Computed values

LaRuSi [P4/nmm] by r2SCAN+rVV10 => calculated band gap 0.0 eV
tantalum(II) oxide [C2/m] by DFT (r2SCAN) => energy of formation -1.9 eV/atom